Simulation summary

According to PBEsol, a neutral In vacancy in Sc₅In₂Al intermetallic in I4/mmm (32-atom cell) has an electronic DOS in a window of about ±0.4 eV centered on the Fermi energy of 1.254 states/eV per atom.

According to r2SCAN-L, a freestanding sheet of ScTaS₄ (scandium tantalum sulfide) in P2/m (1 layer) has a calculated E_g^dir of 0.375 eV.

At the r2SCAN level, the (11-20) surface of CoNi2InSb in P-6m2 (6.2 Å film) shows an electron work function of 4.50 eV.

According to optB88-vdW, the (010) facet of Ga₃Ge₂PtSc₂Y in Amm2 (17.8 Å film) has an electron work function of 3.56 eV.

At the r2SCAN level, V₅RhPt₄ intermetallic in P4/mmm shows an electronic DOS in a window of about ±0.2 eV centered on the Fermi energy of 0.721 states/eV per atom.

According to rev-vdW-DF2, the (110) surface of V2Pd3 in Cmcm (8.9 Å film) has an electronic DOS in a window of about ±0.2 eV centered on the Fermi energy of 1.378 states/eV per atom.

At the SevenNet-0 (machine-learned potential) level, TiVO₄ (titanium vanadium oxide) in Pmc2₁ shows a G_Hill of 19.15 GPa, a Young's modulus (Voigt–Reuss–Hill average) of 52.41 GPa, a polycrystalline Poisson's ratio ν (Hill average) of 0.368, a longitudinal sound velocity v_l (polycrystalline) of 5.868 km/s, a v_t (polycrystal) of 2.681 km/s and a θ_D from elastic constants of 350.5 K.

According to PBEsol, the (001) facet of TaVB₃ (tantalum vanadium boride) in Cmcm (9.1 Å film) has an electron work function of 4.67 eV.

According to PBEsol, Hf-site Ru in cotunnite HfO₂ in Pnma (1 in 8) has a cell spin magnetic moment of 2 Bohr magnetons.

According to HSEsol, the (112̄0) facet of MgSc₂MnO₆ (magnesium scandium manganese oxide) in R3̄ (5.3 Å film) has a calculated bandgap of 2.80 eV.

According to HSE06, Pb2Cl5F in I4mm has a volumetric mass density of 3.602 g cm⁻³, a mean nearest-neighbor separation of 2.402 Å, an a of 7.458 Å, a unit-cell edge length c of 10.12 Å, a mean nearest-neighbor distance d_NN(F) of 2.212 Å and a mean nearest-neighbor distance d_NN(Cl) of 2.508 Å.

According to r2SCAN, TiTaN in P4/nmm has an electronic DOS in a window of about ±0.4 eV centered on the Fermi energy of 0.458 states/eV per atom.

According to rVV10, a sheet of Bi2S2Te in R-3m (2 layers) has an ionisation energy of 6.20 eV.

At the r2SCAN+D4 level, a neutral C vacancy in C₂O₆RbTl in R3̄ (30-atom cell) shows a calculated energy gap between occupied and unoccupied states of 1.465 eV.

According to HSE06, a (100)-oriented slab of RhPdAs (rhodium palladium arsenide) (about 8 Å thick (on the ordered crystal's own axes), with Co for the outermost Rh) has an electronic DOS in a window of about ±0.2 eV centered on the Fermi energy of 0.294 states/eV per atom, a spin polarization near E_F of 16.31 % and a largest on-site spin moment of 2.026 Bohr magnetons.

At the MS-PBEl level, Ta₃Nb₂ intermetallic in I4/mmm shows an electronic DOS in a window of about ±0.4 eV centered on the Fermi energy of 1.347 states/eV per atom.

At the HSE06 level, the (112̄0) facet of Sc₄RhAu₂Ag intermetallic in R3̄m (7.1 Å film) shows an electronic DOS in a window of about ±0.2 eV centered on the Fermi energy of 0.529 states/eV per atom.

At the optB88-vdW level, the (100) facet of BaZrIr intermetallic in P4/nmm (14.0 Å film) shows an electron work function of 2.86 eV.

At the HSE06 level, the (001) facet of SbSc₂Se in Pnma (13.4 Å film) shows a calculated bandgap of 0.00 eV.

At the LDA level, Co-site Mn in Cr₂Co intermetallic in I4/mmm (1 in 9) (remark: doubtful: it includes the strain energy of another functional's geometry) shows a substitution energy of 0.60 eV.

According to EAM (force field), the (0001) facet of Ta₂Mo₅ intermetallic in R3̄m (19.3 Å film) has a specific surface energy of 2.57 J m⁻².

According to rev-vdW-DF2, a freestanding sheet of MoS₂Se₂Ta in P2/m (1 layer) has an electronic DOS in a window of about ±0.2 eV centered on the Fermi energy of 0.581 states/eV per atom.

According to PBEsol, the (100) facet of Ge₂NSc₂Ti₂ in I4/mmm (10.0 Å film) has a specific surface energy of 1.79 J m⁻².

At the r2SCAN level, the (101) facet of ZrV₂Ga₄ intermetallic in I4/mmm (8.0 Å film) shows a specific surface energy of 1.63 J m⁻².

At the r2SCAN level, the (110) facet of Sc₅CoNi₄ intermetallic in P4/mmm (8.8 Å film) (remark: doubtful: it includes the strain energy of another functional's geometry) shows a specific surface energy of 1.50 J m⁻².

According to r2SCAN, a neutral Mg interstitial in MgZn7SSe7 in Cm (32-atom cell, from the pure elements) (remark: doubtful: it includes the strain energy of another functional's geometry) has an energy of formation of 2.04 eV.

According to optPBE-vdW, NbV₂Cr₂₁ intermetallic in C2/m (remark: doubtful: it includes the strain energy of another functional's geometry) has a ΔH_f of 0.01 eV/atom.

According to evGW@r2SCAN, Bi₄GeO₁₀Si in Cm has a median optical excitation energy of 8.624 eV.

According to r2SCAN+rVV10, the (101̄1) facet of Mn₃Ga₄ intermetallic in R3̄m (10.6 Å film) has an electronic DOS in a window of about ±0.2 eV centered on the Fermi energy of 0.487 states/eV per atom, a spin polarization near E_F of -25.67 % and a largest on-site spin moment of 4.002 Bohr magnetons.

According to vdW-DF-C09, Cs4KLiFe2F12 in R-3m has a largest on-site spin moment of 4.080 Bohr magnetons.

According to PBEsol, a neutral Se-on-S antisite defect in H₂SSeY₂ in P3̄m1 (54-atom cell, from the pure elements) has an energy of formation of 0.53 eV.

According to HSE06, a neutral Pt-on-Hf antisite in Hf3Pt2NiAl3 in P31m (27-atom cell, from the pure elements) (remark: doubtful: it includes the strain energy of another functional's geometry) has an energy of formation of 1.14 eV.